First-principles data

DD-r²SCAN predicts that a W interstitial in monoclinic HfO₂ (N↑ − N↓ equivalent to 1 μB at q = +5 and 0 μB at q = +4) (remark: the spin is unsure; an unsure charge correction; such values missed their lab check) has a vertical emission energy if radiative (electron capture at charge +5) of 3.38 eV and a vertical photoionization energy (electron release from charge +4) of 5.12 eV.
r²SCAN+rVV10 predicts that the reaction O-Sc(C5H5)2* + O3 → O-Sc(C5H5)(C5H5O3)* (oxidant's insertion; following O-H* + ScCp3 → O-Sc(C5H5)2* + CpH; the grafted Sc is bonded to one O and one OH of the surface) on α-cristobalite SiO₂(101) surface with a single-silanol density of 4.9 nm⁻² (cell cross-section 1.63 nm² parallel to the surface) (remark: not checked against measurements; one determinant describes ozone poorly) has an activation barrier (from the adsorbed state) of 0.21 eV, a transition-state energy (relative to the separated reactants) of -0.44 eV and a reverse barrier of 0.80 eV.